gas-phase ion-pair formation e⁻ + InMe(OMe) → InMe⁺ + OCH3⁻ + e⁻; B2GP-PLYP-D3(BJ)//ωB97X-D3(BJ) (remark: not checked against measurements); thermochemical onset at 0 K: 7.67 eV
SiH4/α-cristobalite SiO2(101) with 4.9 Si–H nm⁻², coverage 0.61 per nm², intact; RPBE-D3//r²SCAN+rVV10 (remark: not checked against measurements); binding energy to the surface (negative if bound): -0.18 eV
one H substituting for O in amorphous In-Ga-Zn oxide (In:Ga:Zn = 1:4:1), charge +1, with H bonded to Ga at 1.60 Å, and 2.68 Å from the nearest O; DFT-r2SCAN (remark: a learned potential made the glass; this method's wavenumbers just missed their lab check); frequency of the highest harmonic H mode: 1701 cm^-1; QTAIM charge of H: -0.45 e
4H-CSi in P63mc, pair made of As substituting for Si and a Si vacancy defect (As_Si–Vac_Si), 4H polytype, charge -2, spin 1/2, on the quasi-cubic site of Si and the quasi-cubic site of Si, about C1 symmetry, nucleus: C with 3 Si at 1.83 to 1.84 Å, with the most spin; PBEsol on HSE06 geometries; carbon-13 contact hyperfine coupling: 74.7 MHz; axial component b of the carbon-13 hyperfine tensor (A∥ = a + 2b): 45.3 MHz; spin density integrated over the atom's Voronoi cell: 0.519 electrons
the reaction Ir(acac)* → Ir(CH3C(O)CC(CH3)O)* + H* on Ir(111), acac: acetylacetonate; rev-vdW-DF2 (remark: this method puts whole depositions too far uphill); Δ_rE for separately adsorbed species: -0.18 eV
Ru(0001) at a terrace loading of 1.0 Cl/nm², etch step *RuO2 + *Cl → RuO2Cl(g) (the Ru is an adatom, and takes Cl from the terrace), 1.01 nm² cell; RPBE//r²SCAN+rVV10 (remark: not checked against measurements; the open-shell product is less sure); reaction energy with the separated products as the final state: 3.46 eV; energy to desorb the gaseous product from its lowest-energy adsorbed form found: 3.04 eV
gas-phase dissociative ionization e⁻ + PO(OMe) → PO⁺ + OCH3 + 2 e⁻; PBE0-D3(BJ)//ωB97X-D3(BJ) (remark: not checked against measurements); thermochemical onset at 0 K: 12.75 eV
gaseous TiMeCl3⁺, doublet, cation of: trichloro(methyl)titanium; ωB97X-D3(BJ); Ti–C interatomic distance: 2.362 Å; distance from central Ti to ligand Cl: 2.112 Å; angle between the Ti–C and Ti–Cl bonds: 104 deg; Cl–Ti–Cl valence angle: 114 deg
amorphous In-Ga mixed oxide with a molar In-to-Ga ratio of 1:2, In atom (neighbours O at 2.08, 2.13, 2.17, 2.18, 2.25 and 2.36 Å; nearest metal Ga at 2.98 Å; 6.02 Å from the defect) at an O vacancy holding one H (charge 0; as H on metal; the missing O was bonded to 2 In and 1 Ga; nearest metals Ga at 1.6 Å, In at 2.2 Å, In at 2.7 Å, Ga at 3.1 Å and Ga at 3.4 Å); LAK on r²SCAN geometries (remark: not checked against measurements; a learned potential made the glass; the isotropic part lacks core polarization; this form is never the stable one in HSE06); isotropic hyperfine constant A_iso of ¹¹⁵In: 251 MHz; ¹¹⁵In A-tensor principal value (smallest by absolute value): 243 MHz; ¹¹⁵In hyperfine coupling tensor principal component (intermediate in magnitude): 244 MHz; principal ¹¹⁵In hyperfine coupling constant of greatest magnitude: 266 MHz
pseudomorphic Pt/Ag(110); r²SCAN+rVV10 (remark: this method missed its lab check on wetting; two layers have merged into one denser, buckled layer); layer-resolved formation energy per atom, ML 2, relative to unstrained bulk metal: -0.13 eV; layer-resolved formation energy per atom, ML 3, relative to unstrained bulk metal: 0.26 eV
wurtzite GaN in P63mc, Mg substituting for Ga (Mg_Ga), charge -1, atom: N with 3 Ga at 1.91 Å and 1 Mg at 2.03 Å, 2.0 Å from the defect; r²SCAN ΔSCF (remark: such values missed their lab check); N 1s core-level shift relative to the perfect crystal: -1.02 eV; initial-state N 1s binding-energy shift with respect to the pristine crystal: -1.15 eV; final-state contribution to the N 1s core-level shift relative to the perfect crystal: 0.13 eV
Co(iPr-dad) adsorbed on Co/Si-terminated CoSi(100), iPr-dad: 1,4-diisopropyl-1,4-diazabutadiene; rev-vdW-DF2; q_Bader(ads): -1.05 e; ΔΦ upon adsorption (1 adsorbate per 1.56 nm²): -0.77 eV; upper end of the adsorbate's harmonic vibrational spectrum: 3038 cm^-1
gas-phase reaction Y(tBu)3 → YH(tBu)2 + Me2C=CH2; transition-state theory on PBE0-D3(BJ) (remark: not checked against measurements; the saddle lies below the separated products); lg(k∞/s⁻¹) at T = 200 °C: 6.9; lg(k∞/s⁻¹) at T = 300 °C: 8.0; lg(k∞/s⁻¹) at T = 400 °C: 8.8
an O vacancy in amorphous In-Ga-Zn oxide (In:Ga:Zn = 1:2:1), 171-atom sample no. 6; DD-PBE0 + transition-state theory with r²SCAN prefactors (remark: a learned potential made the glass; not checked against measurements); E_a from an Arrhenius fit of the defect diffusivity over 100–400 °C, charge state +2: 1.41 eV; log10 of the Arrhenius prefactor of the diffusivity in cm²/s for charge +2 between 100 and 400 °C: -0.9
gas-phase dissociation 2-C5F8 → CF3CF2CCCF2 + F, parent molecule: octafluoro-2-pentyne; B2GP-PLYP-D3(BJ)//ωB97X-D3(BJ) (remark: not checked against measurements); BDE at 0 K: 4.86 eV
hydroxylated rutile SnO2(110), with 4.7 terminal OH and 4.7 bridging OH per nm², after replacing 7.0 OH per nm² by F, reaction OH(surface) + 1/2 F2(g) → F(surface) + 1/2 O2(g) + 1/2 H2(g), 1.29 nm² cell; rev-vdW-DF2//r²SCAN+rVV10 (remark: not checked against measurements; sensitive to the slab's thickness); average ΔE of reaction over the coverage range from zero to the present coverage: -0.33 eV
bare anatase TiO2 (101) slab, etch step CH3Cl(g) → CH3 (on 1 O) + Cl (on 1 Ti) (CH3Cl breaking its C-Cl bond), 1.16 nm² cell; r²SCAN+rVV10 (remark: not checked against measurements); E_ads of the reactant prior to reaction (more negative = stronger binding): -0.61 eV; E(product) − E(separated reactants): -0.82 eV
slab model of the monoclinic HfO2 (100) surface (P21/c, free-standing, 6 cation layers), with 2 NH3 taken up on each face per 27 Å² cell; HSE06 on r²SCAN+rVV10 geometries (remark: not checked against measurements; sensitive to the arrangement of H); magnitude of the vacuum-level offset between the two faces: 0.02 eV; ionisation energy minus that of the adsorbate-free film (taken from the bulk valence band edge, mean of both sides): -3.58 eV
MoCl5 adsorbed on the Mo(321) surface precovered with 10.8 × 10^14 O atoms/cm², 1.11 nm² cell; rev-vdW-DF2 (remark: the layer rearranges into a higher form than its reference, and a lower one may exist; an adsorbed state may be short-lived; it may split as it lands); q_Bader(ads): -1.12 e; ΔWF on adsorption: 0.81 eV; upper end of the adsorbate's harmonic vibrational spectrum: 352 cm^-1
amorphous In-Ga-Zn-O (In:Ga:Zn = 2:3:1), Ga atom (neighbours O at 1.79, 1.87 and 1.87 Å; H at 1.60 Å; nearest metal In at 3.04 Å; 1.6 Å from the defect) at an O vacancy holding one H (charge +1; as H on metal; the missing O was bonded to 2 In and 1 Ga; nearest metals Ga at 1.7 Å, In at 2.1 Å, In at 3.3 Å, In at 3.5 Å and Ga at 3.6 Å); LAK ΔSCF on r²SCAN geometries (remark: not checked against measurements; a learned potential made the glass; without the cell's charged background, about 0.2 eV higher per unit of positive charge); ΔE_B(Ga 2p) with respect to the pristine-film Ga average: 0.16 eV
1T-HfS2 in P-3m1, Sn substituting for Hf (Sn_Hf); r²SCAN+rVV10; net atomic charge of Sn from Bader analysis, defect charge state 0: 1.73 e; net atomic charge of Sn from Bader analysis, defect charge state -1: 1.52 e; net atomic charge of Sn from Bader analysis, defect charge state -2: 1.37 e
CH3C(C)CH3 on the Al/Co-terminated (110) surface of CoAl; rev-vdW-DF2 (remark: this method missed its lab check); E_f (vs. CH4(g), H2(g)): 2.72 eV
AlHF(a) → AlF(a) + H(a) on NiAl(110)-Al/Ni; RPBE//rev-vdW-DF2 (remark: this method puts whole depositions too far uphill); Δ_rE for separately adsorbed species: -0.16 eV
diamond-cubic Ge, substitutional Zn (Zn_Ge), charge -2, no free-carrier scattering; PBEsol (partly with r²SCAN force constants) + T-matrix and Boltzmann transport (remark: the same calculation in r2SCAN missed its lab check on dopants that give free carriers; the host's gap nearly or wholly closes in this functional; sensitive to a small gap between the defect's levels); critical defect concentration for a 10% drop in κ_L at 300 K: 2.6e+19 cm⁻³; critical defect concentration for a 50% drop in κ_L at 300 K: 5.7e+20 cm⁻³
beta-Ga2O3 in C2/m, Al substituting for Ga (Al_Ga), in its lowest form at each charge; DFT-HSE06 (remark: not checked against measurements); ΔE^f (q = 0, hydrostatic, ΔV/V_0 = -1.5%): -60 meV; ΔE^f (q = 0, hydrostatic, ΔV/V_0 = +1.5%): 58 meV; strain-induced shift in formation energy under -2% in-plane biaxial strain on (001), charge state q = 0: -119 meV; strain-induced shift in formation energy under +2% in-plane biaxial strain on (001), charge state q = 0: 117 meV; change in defect formation energy at -1% strain under uniaxial stress along [100], charge state 0: -12 meV; change in defect formation energy at +1% strain under uniaxial stress along [100], charge state 0: 12 meV
gas-phase reaction MoOF4 + C6H5OH → MoO(OC6H5)F3 + HF, second reactant: a molecular model of a phenolic hydroxyl; surface modeled: an oxidised carbon mask, or a resist; ωB97X-D3(BJ); d(Mo–O) of the new bond in the first product: 1.85 Å; Mo-O Mayer BO (bond formed, product 1): 1.00; Hirshfeld atomic charge of molybdenum in product 1: 1.06 e; new H–F bond length in the second product: 0.93 Å; Mayer bond order of the second product's new hydrogen–fluorine bond: 0.97
Cu3Al in Pmmn, Cu on Al's site paired with one Al vacancy, with the a axis shorter than b; DFT-r2SCAN (remark: this method missed its lab check on diffusion in compounds; its lowest form is Cu vacancy plus 2 × Cu on Al's site); effective defect formation energy in the stoichiometric compound at 300 °C: 1.66 eV
gaseous Ti(CF3)Cl3, name: trichloro(trifluoromethyl)titanium; binary-encounter-Bethe (BEB) theory on Hartree-Fock orbitals with an ωB97M-V threshold (remark: not checked against measurements; Hartree-Fock's electronic state may differ from DFT's); maximum total electron-impact ionization cross section: 15.2 Å²; peak position of the electron-impact ionization cross section: 88 eV
AlN (wurtzite), B content 12.5% and La content 12.5% of cation sites, stress-free, one quasi-random Al36B6La6N48 cell; DFT (LDA) (remark: not checked against measurements); lattice constant a: 3.176 Å; unit-cell parameter c: 5.010 Å
isolated neutral Na–Ru diatomic system, lowest electronic state found, relative to the separate atoms; scalar-relativistic Hartree-Fock (remark: not checked against measurements); pair interaction energy at an interatomic distance of 1.8 Å: 4.060 eV; pair interaction energy at an interatomic distance of 2 Å: 2.072 eV; pair interaction energy at an interatomic distance of 2.2 Å: 1.045 eV; pair interaction energy at an interatomic distance of 2.4 Å: 0.429 eV
a bilayer of MoSSe (S-Mo-Se from the bottom) on WSe2 in AbA CaC stacking, sites lettered from the bottom, anions in capitals, strained to a common lattice; rev-vdW-DF2 (remark: not checked against measurements); VBM relative to the vacuum level above: -4.622 eV; CBM energy referenced to the top-surface vacuum level: -4.015 eV
gas-phase dissociation ZrCl4(NCMe)⁻ (in loosely held pieces) → ZrCl3(NCMe)⁻ + Cl, NCMe: acetonitrile; ωB97M-V//ωB97X-D3(BJ) (remark: not checked against measurements); ΔE_diss(0 K): 4.30 eV